KAg2SbS4 (I-42m), (001) surface | r2SCAN (remark: may be polar) | γ_surf: 0.60 J/m2
(110)-oriented schafarzikite-type zinc antimonite surface | r2SCAN+rVV10 | γ_surf: 0.44 J/m2
(001)-oriented monoclinic SiTe2O8 surface (P2, No. 3) | r2SCAN (remark: may be polar) | γ_surf: 1.54 J/m2
tetragonal ZnBe3Se4 (zinc beryllium selenide) (P-4m2, No. 115), (100) surface plane | r2SCAN+rVV10 | γ_surf: 0.65 J/m2
(11-20)-oriented rhombohedral Sc3In3Te4I4 surface (R3m, No. 160) | r2SCAN+rVV10 | γ_surf: 0.10 J/m2
(01-18)-oriented rhombohedral BaGe2B6 surface (R3m, No. 160) | r2SCAN (remark: may be polar) | γ_surf: 1.34 J/m2
(211)-oriented chalcopyrite magnesium silicon nitride surface | r2SCAN (remark: may be polar) | γ_surf: 2.88 J/m2
(111)-oriented tetragonal Co5Ge2B surface (I4/mcm, No. 140) | r2SCAN | γ_surf: 1.69 J/m2
rhombohedral Ti3Mo4C7 (titanium molybdenum carbide) (R-3m, No. 166), (01-18) surface plane | r2SCAN | γ_surf: 2.87 J/m2
tetragonal La4As3 (lanthanum arsenide) (I4/mmm, No. 139), (114) surface plane | r2SCAN+rVV10 | γ_surf: 0.97 J/m2
Na2(N3)Cl (R-3m), (11-20) surface | r2SCAN+rVV10 | γ_surf: 0.33 J/m2
CsBaSb (P-62m), (0001) surface | r2SCAN | γ_surf: 0.32 J/m2
(10-11)-oriented trigonal Sc3Pt2AuSnSb2 surface (P3m1, No. 156) | r2SCAN (remark: may be polar) | γ_surf: 1.43 J/m2
(101)-oriented tetragonal CuB4As3S2 surface (I-4m2, No. 119) | r2SCAN (remark: may be polar) | γ_surf: 1.05 J/m2
(001)-oriented monoclinic ScSbTe2I2 surface (C2/m, No. 12) | r2SCAN+D4 | γ_surf: 0.10 J/m2
tetragonal Al2SnSe (aluminum tin selenide) (I-42d, No. 122), (211) surface plane | r2SCAN | γ_surf: 0.60 J/m2
(021)-oriented orthorhombic BaTe2O6 surface (Cmcm, No. 63) | r2SCAN+rVV10 (remark: may be polar) | γ_surf: 1.00 J/m2
(001)-oriented monoclinic Ac2Te3S2 surface (C2, No. 5) | r2SCAN | γ_surf: 0.11 J/m2
(01-12)-oriented rhombohedral TlCu3In6GeTe13 surface (R3, No. 146) | r2SCAN+rVV10 | γ_surf: 0.43 J/m2
(10-2)-oriented monoclinic Bi2Si2O7 surface (P2_1/c, No. 14) | r2SCAN | γ_surf: 0.35 J/m2
(11-1)-oriented monoclinic Cs2RbGaOS2 surface (P2_1/c, No. 14) | r2SCAN | γ_surf: 0.25 J/m2
tetragonal Tb5Fe12Sb7 (terbium iron antimonide) (P4/mmm, No. 123), (001) surface plane | r2SCAN | γ_surf: 0.39 J/m2
(100)-oriented half-Heusler ScPdBi surface | r2SCAN (remark: may be polar) | γ_surf: 1.19 J/m2
(001)-oriented orthorhombic Sr2LaGeN surface (Pnma, No. 62) | r2SCAN | γ_surf: 0.72 J/m2
(20-21)-oriented Hf2AlN MAX phase surface | r2SCAN | γ_surf: 1.87 J/m2
(02-21)-oriented rhombohedral lutetium scandium oxide surface (R-3, No. 148) | r2SCAN+rVV10 | γ_surf: 1.78 J/m2
MgTiRuS4 (Imma), (121) surface | r2SCAN (remark: perhaps lowered by a distortion) | γ_surf: 0.54 J/m2
(001)-oriented monoclinic MnGeO4 surface (P2_1/c, No. 14) | r2SCAN | γ_surf: 1.32 J/m2
rhombohedral Al6C5 (aluminum carbide) (R-3c, No. 167), (0001) surface plane | r2SCAN (remark: perhaps lowered by a distortion) | γ_surf: 0.48 J/m2
CsSbCl3 (Pm-3m), (211) surface | r2SCAN+rVV10 | γ_surf: 0.06 J/m2
(11-20)-oriented trigonal ZnGe4Te5 surface (P3m1, No. 156) | r2SCAN+rVV10 | γ_surf: 0.45 J/m2
(11-20)-oriented wurtzite indium monophosphide surface | r2SCAN+rVV10 | γ_surf: 0.77 J/m2 [expt.: InP (F-43m): surface energy = 0.86 J/m² ((110) face, fracture surface energy)]